First-principles data

optB88-vdW//r2SCAN+rVV10 gives the reaction Hf(NO3)4 → Hf(NO3)3* + NO3* on Cu$_{2}$O(100) with 5.6 bridging OH per 100 Å² (model for the native oxide on copper) (1.43 nm² cell) (remark: not checked against measurements) a reaction energy to the adsorbed products relative to the separated reactants (annealed surface) of -1.49 eV.
r2SCAN+rVV10 gives a Si atom (bonded to H and 3 N) of intact adsorbed SiH(NMe2)3 on bare Cu(111) slab (coverage 1.14 per nm²) a Si–H bond length of 1.57 angstrom, a Si–N bond length of 1.70 angstrom and a height above the topmost non-hydrogen atom of the adsorbate-free surface of 3.3 angstrom.